Calculated properties

1. Sc2TiRh3(101) in P4/mmm, film thickness 11.9 Å: r²SCAN mean nearest-neighbour (NN) spacing 2.610 angstrom, distance between the top and bottom atomic planes of the slab 10.88 angstrom, minimum nearest-neighbour distance 2.417 angstrom
2. Ge3Si2C in I-4m2: MACE-MPA-0 (machine-learned potential) bulk modulus B 99 GPa
3. Hf2TaS4Se2 in P3m1: OFR2 D(E) averaged from about 0.4 eV below to about 0.4 eV above EF 0.285 states/eV per atom
4. dimanganese boride in I4/mcm, point defect P_B, 1/8 substitution: GGA-PBEsol substitution energy E_sub 0.57 eV
5. La2Zn2SiGe in C2221: HSE06 ΔEf -0.71 eV/atom
6. CsYMnBr6 in P312, (11-20) surface, 7.0 Å film: EV93 largest on-site spin moment 4.395 μB
7. Ca3Ga4Al2 in C2/m: HSE06 calculated band gap 0.00 eV
8. monazite-type lanthanum vanadate: r²SCAN ΔEf -3.28 eV/atom
9. Sc3Fe4Ge2Si2 in Immm, neutral point defect V_Sc (6-fold site), 33 atoms per supercell: GGA-PBEsol (remark: not the ground state) D(E) averaged from about 0.4 eV below to about 0.4 eV above EF 0.900 states/eV per atom, degree of spin polarisation around EF -33.97 %, net magnetic moment of the simulation cell (spin only) 18.48 μB, largest on-site spin moment 1.710 μB
10. iron(II) fluoride in Pbcn: GGA-PBEsol (remark: not the ground state) largest on-site spin moment 3.546 μB; vs measured: FeF2 (P42/mnm): ordered moment 4 μB (for Fe, 23 K)
11. CaCu4In in F-43m, point defect Zr_Ca, 1/4 substitution: r²SCAN substitution energy E_sub -0.32 eV
12. ScCo6Ge6 in P6/mmm, (10-11) surface, 7.5 Å film: GGA-PBEsol D(E) averaged from about 0.2 eV below to about 0.2 eV above EF 0.842 states/eV per atom
13. Co3Si in P6_3/mmc, point defect Re_Co, 1/18 substitution: HSE06 (remark: doubtful: it includes the strain energy of another functional's geometry) substitution energy E_sub 0.06 eV
14. Pd3Te2(0001) in R32, film thickness 5.3 Å: PET-OMat-S (machine-learned potential) surface energy 0.77 J m-2
15. Ag2HgSI2(100) in Cmc2_1, film thickness 20.3 Å: GGA-PBEsol surface energy 0.16 J m-2
16. Sc2NiIn2Sn4(100) in Cmmm, film thickness 4.2 Å: HSE06 calculated band gap 0.00 eV